Computed values

| formula | space group | case | theory | remark | formation energy E$_{f}$ [eV] |
|---|---|---|---|---|---|
| body-centered tetragonal NbO$_{2}$ | I4$_{1}$/a, No. 88 | neutral V$_{\mathrm{Nb}}$ center (site 1 of 2), niobium-rich, 48 atoms/cell | HSE | doubtful: it includes the strain energy of another functional's geometry | 3.8 |
| rhombohedral VRuCoSi$_{3}$ | R3m, No. 160 | neutral Vac$_{\mathrm{Co}}$ center, relative to the pure elements, supercell of 24 atoms | MACE-MPA-0 (machine-learned potential) | - | 2.8 |
| monoclinic CaMgTaN$_{3}$ | P2$_{1}$/m, No. 11 | neutral H$_{\mathrm{i}}$ center, relative to the pure elements, supercell of 24 atoms | SevenNet-0 (machine-learned potential) | - | 0.4 |
| Hf4C3S | R-3m | neutral C-on-S antisite, 32-atom cell, from the pure elements | GGA-PBEsol | - | 2.3 |
| monoclinic Ag$_{5}$Cu$_{6}$Al | Cm, No. 8 | neutral V$_{\mathrm{Ag}}$ center (next to 5 Ag, 2 Al and 5 Cu), relative to the pure elements, supercell of 36 atoms | SG4 | doubtful: it includes the strain energy of another functional's geometry | 1.2 |
| triclinic Pb$_{4}$S$_{2}$SeTe | P$\bar{1}$, No. 2 | neutral V$_{\mathrm{Se}}$ center, relative to the pure elements, supercell of 32 atoms | rev-vdW-DF2 | doubtful: it includes the strain energy of another functional's geometry | 2.3 |
| orthorhombic Ag$_{2}$CuAl$_{2}$ | Imm2, No. 44 | neutral Al$_{\mathrm{Cu}}$ center, relative to the pure elements, supercell of 35 atoms | BEEF-vdW | doubtful: it includes the strain energy of another functional's geometry | 0.2 |
| monoclinic Cd$_{2}$Hg$_{3}$Zn$_{2}$Te$_{7}$ | Cm, No. 8 | neutral V$_{\mathrm{Te}}$ center (site 2 of 7), relative to the pure elements, supercell of 42 atoms | MACE-MPA-0 (machine-learned potential) | - | 1.0 |